DFT results

[DFT-r2SCAN] ZnPtPdCa2 in Imm2: optical reflectivity R at 450 nm = 42 %, optical reflectivity R at 550 nm = 47 %, optical reflectivity R at 633 nm = 47 %, optical reflectivity R at 650 nm = 50 %
[DFT-r2SCAN] ScCoNiB2 in I-4m2: imaginary part of the dielectric constant due to interband transitions at 0.5 eV = 30, imaginary part of the dielectric constant due to interband transitions at 0.75 eV = 39, imaginary part of the dielectric constant due to interband transitions at 1 eV = 33, imaginary part of the dielectric constant due to interband transitions at 1.25 eV = 30, imaginary part of the dielectric constant due to interband transitions at 1.5 eV = 27, imaginary part of the dielectric constant due to interband transitions at 2 eV = 17
[DFT-r2SCAN] Ir3Hf2Si in R-3m: volume-normalized absorption cross section of a small nanosphere in water (400–700 nm) = 15 μm²/μm³, volume-normalized absorption cross section of a small nanosphere in water (700–1350 nm) = 4.0 μm²/μm³
[DFT-r2SCAN] V2Zr3Ge3 in P6_3/mcm: net magnetization = 0.0 μB/atom
[DFT-r2SCAN] Pt6Y2Si in C2/m: elastic stiffness constant C11 = 297 GPa, elastic stiffness constant C12 = 125 GPa, elastic stiffness constant C13 = 124 GPa, elastic stiffness constant C22 = 306 GPa, elastic stiffness constant C23 = 129 GPa, elastic stiffness constant C33 = 250 GPa
[DFT-r2SCAN] Hf2SbAs in P63/mmc: optical reflectivity R at 450 nm = 44 %, optical reflectivity R at 550 nm = 44 %, optical reflectivity R at 633 nm = 45 %, optical reflectivity R at 650 nm = 45 %
[r²SCAN+rVV10] ordered Rb0.5K0.5FeSe2 in C2: mean atoms-in-molecules (AIM) basin volume for Rb = 27.7 Å^3, mean atoms-in-molecules (AIM) basin volume for K = 22.7 Å^3, mean atoms-in-molecules (AIM) basin volume for Fe = 12.8 Å^3, mean atoms-in-molecules (AIM) basin volume for Se = 37.1 Å^3
[DFT-r2SCAN] Ag2YbSi2 in I4/mmm: elastic stiffness constant C11 = 150 GPa, elastic stiffness constant C12 = 47.0 GPa, elastic stiffness constant C13 = 70.1 GPa, elastic stiffness constant C33 = 165 GPa, elastic stiffness constant C44 = 53.4 GPa, elastic stiffness constant C66 = 41.6 GPa
[DFT-r2SCAN] Ag2Mg4Sr in P4_2/mnm: bulk modulus K = 44 GPa
[DFT-r2SCAN] RhSr2Si in Amm2: imaginary part of the dielectric constant due to interband transitions at 3 eV = 6.2, imaginary part of the dielectric constant due to interband transitions at 5 eV = 4.1
[r²SCAN+rVV10] K2NpSnSe4 in P2/m: net magnetization = 0.0 μB/atom
[DFT-r2SCAN] Rb2Pb(SeO3)2 in R-3m: V_zz at the Rb nucleus = 1.14 ×10²¹ V/m², rubidium electric field gradient (EFG) asymmetry parameter = 0.00, absolute value of the nuclear quadrupole coupling constant of rubidium = 3.69 MHz, highest-frequency Rb NQR line = 1.85 MHz, V_zz at the Pb nucleus = -3.93 ×10²¹ V/m², lead electric field gradient (EFG) asymmetry parameter = 0.00
[DFT-r2SCAN] In2Cu9La3 in Immm: cell volume per atom = 18 Å^3/atom
[DFT-r2SCAN] Y2ZnAl2 in Immm: V_zz at the Al nucleus = -1.66 ×10²¹ V/m², aluminum electric field gradient (EFG) asymmetry parameter = 0.50, absolute value of the nuclear quadrupole coupling constant of aluminum = 5.87 MHz, highest-frequency Al NQR line = 1.69 MHz
[DFT-r2SCAN] In5Zn2Zr4 in P2/m: volume-normalized absorption cross section of a small nanosphere in water (400–700 nm) = 12 μm²/μm³, volume-normalized absorption cross section of a small nanosphere in water (700–1350 nm) = 4.3 μm²/μm³
[r²SCAN+rVV10] AuCdCsSe2 in Cmme: mean atoms-in-molecules (AIM) basin volume for Cs = 37.5 Å^3, mean atoms-in-molecules (AIM) basin volume for Cd = 19.7 Å^3, mean atoms-in-molecules (AIM) basin volume for Au = 28.0 Å^3, mean atoms-in-molecules (AIM) basin volume for Se = 32.6 Å^3
[DFT-r2SCAN] Cu3Ba2NaS5 in C2/m: formation energy = -1.2 eV atom⁻¹
[DFT-r2SCAN] AlFeMn in I4mm: calculated bandgap = 0.0 eV
[DFT-r2SCAN] Ir3Fe3Si2 in R3m: NN Fe–Fe separation = 2.45 Å, nearest-neighbour bond length d(Fe–Si) = 2.50 Å, nearest-neighbour bond length d(Fe–Ir) = 2.51 Å, nearest-neighbour bond length d(Ir–Si) = 2.52 Å
[DFT-r2SCAN] Sn2Co2Zr in Pmmn: fractional change in magnetic moment per fractional change in volume = 3.27, B = 125 GPa
[DFT-r2SCAN] Mg5Ag12Al2 in C2/m: nearest-neighbour bond length d(Ag–Al) = 2.70 Å, NN Ag–Ag separation = 2.79 Å, nearest-neighbour bond length d(Mg–Ag) = 2.81 Å
[DFT-r2SCAN] GaCuSc2 in Fm-3m: avg. Bader charge (Sc) = 1.48 e, avg. Bader charge (Cu) = -1.26 e, avg. Bader charge (Ga) = -1.69 e
[DFT-r2SCAN] Y3Pt7Ga4 in C2/m: CIE L* = 76, CIELAB red-green coordinate a* = -1, b* = 0.00, CIELAB chroma C* = 1
[DFT-r2SCAN] LaSc2Mg in P4mm: reflection dip wavelength λ_dip = 540 nm, reflectivity at the dip = 58 %
[DFT-r2SCAN] MgSc3N in Pm-3m: shear modulus = 63.2 GPa, E-modulus = 155 GPa, Poisson ratio = 0.23, mass per unit volume = 3.13 g/cc, B = 96.4 GPa, elastic anisotropy index Aᵁ = 0.68
[DFT-r2SCAN] InNiLa in C2/m: volume-normalized absorption cross section of a small nanosphere in water (400–700 nm) = 16 μm²/μm³, volume-normalized absorption cross section of a small nanosphere in water (700–1350 nm) = 5.4 μm²/μm³
[DFT-r2SCAN] Zr5Ru6Sn in Immm: mean atoms-in-molecules (AIM) basin volume for Zr = 12.8 Å^3, mean atoms-in-molecules (AIM) basin volume for Ru = 20.7 Å^3, mean atoms-in-molecules (AIM) basin volume for Sn = 17.6 Å^3
[r²SCAN + SOC] GaRb4Br5 in I4: valence-band spin splitting Δ_v = 0.00 meV, conduction-band spin splitting = 2 meV
[r²SCAN+rVV10] PdAlTe4 in C2/m: mean atoms-in-molecules (AIM) basin volume for Pd = 18.2 Å^3, mean atoms-in-molecules (AIM) basin volume for Al = 7.6 Å^3, mean atoms-in-molecules (AIM) basin volume for Te = 32.3 Å^3
[DFT-r2SCAN] In3CuPt2Y3 in P-62m: Drude plasma energy ħΩ_p = 3.98 eV, root-mean-square Fermi velocity = 4.59 ×10⁵ m/s, bulk resistivity × electron mean free path = 16.9 ×10⁻¹⁶ Ω m², lowest plasma frequency ω_p = 3.02 eV, largest principal value of ω_p = 5.42 eV, ρλ product along the best axis = 10.4 ×10⁻¹⁶ Ω m²
[r²SCAN+U+rVV10] CuPbKBr5 in C2/c: normalized first moment of the occupied Cu 3d projected density of states about the VBM = -3.50 eV, electron occupation of the 4p subshell per bromine atom = 5.5, normalized first moment of the occupied Br 4p projected density of states about the VBM = -1.85 eV
[r²SCAN+rVV10] EuSn2I6 in R-3m: energy above hull (E_hull) = 6 meV atom⁻¹, atomisation energy per atom = 2.97 eV atom⁻¹, mass per unit volume = 5.10 g/cc, ΔE_f with SOC = -0.940 eV atom⁻¹